DFT results

the gas-phase dissociation GeHEt⁻ → GeEt⁻ + H by ωB97M-V//ωB97X-D3(BJ) (remark: not checked against measurements) => D(0 K) 2.89 eV
reaction B(SH)⁺(g) → B⁺(g) + SH(g) by ωB97M-V//ωB97X-D3(BJ) (remark: not checked against measurements) => D(0 K) 3.27 eV
gas-phase dissociation GeMe2F⁺ → GeMe2 + F⁺ by ωB97M-V//ωB97X-D3(BJ) (remark: not checked against measurements; a structure keeps a stray imaginary mode) => D(0 K) 14.74 eV
dissociation of gaseous SiBr4⁺ into SiBr3 and Br⁺ by ωB97M-V//ωB97X-D3(BJ) (remark: not checked against measurements) => D(0 K) 5.15 eV
the gas-phase dissociation TeHI⁻ → TeH + I⁻ by ωB97M-V//ωB97X-D3(BJ) (remark: not checked against measurements) => D(0 K) 0.50 eV
gas-phase dissociation Mo(C4H6)(CO)4⁺ → Mo(CO)4 + 1,3-C4H6⁺, ligand: butadiene by ωB97M-V//ωB97X-D3(BJ) (remark: not checked against measurements; far from the other functionals) => D(0 K) 3.72 eV
SnH2Cl2⁻(g) → SnH2Cl(g) + Cl⁻(g) by ωB97M-V//ωB97X-D3(BJ) (remark: not checked against measurements) => D(0 K) 1.70 eV
the gas-phase dissociation TaH4⁻ → TaH3 + H⁻ by ωB97M-V//ωB97X-D3(BJ) (remark: not checked against measurements) => D(0 K) 3.57 eV
dissociation of Rh(OH)3⁺ into Rh(OH)2⁺ and OH in the gas phase by ωB97M-V//ωB97X-D3(BJ) (remark: not checked against measurements; a ground state's spin is unsure) => D(0 K) 2.49 eV
the gas-phase dissociation RuI2(CO)2⁺ → RuI(CO)2⁺ + I by ωB97M-V//ωB97X-D3(BJ) (remark: not checked against measurements) => D(0 K) 1.69 eV
gas-phase dissociation InMe(dmp)⁻ → InMe + dmp⁻, dmp: 3-dimethylaminopropyl by ωB97M-V//ωB97X-D3(BJ) (remark: not checked against measurements) => D(0 K) 2.36 eV
gas-phase dissociation GaCl(NEtMe)⁺ → GaCl⁺ + NEtMe by ωB97M-V//ωB97X-D3(BJ) (remark: not checked against measurements; the ion is at best metastable) => D(0 K) 3.73 eV
removal of one neutral NH3 fragment from the free NbCl5(NH3)⁻ ion to leave NbCl5⁻ by ωB97M-V//ωB97X-D3(BJ) (remark: not checked against measurements) => D(0 K) 0.82 eV
gas-phase B–I bond cleavage in BI⁻ yielding B⁻ + I by ωB97M-V//ωB97X-D3(BJ) (remark: not checked against measurements) => D(0 K) 3.58 eV
removal of one neutral NH3 fragment from the free Rh(CO)(NH3)⁻ ion to leave Rh(CO)⁻ by ωB97M-V//ωB97X-D3(BJ) (remark: not checked against measurements; unsure, as CCSD(T) disagrees) => D(0 K) 0.90 eV
gas-phase dissociation CuCl(C2Me2)⁻ → Cu(C2Me2)⁻ (as loosely held pieces) + Cl, C2Me2: 2-butyne by ωB97M-V//ωB97X-D3(BJ) (remark: not checked against measurements) => D(0 K) 4.69 eV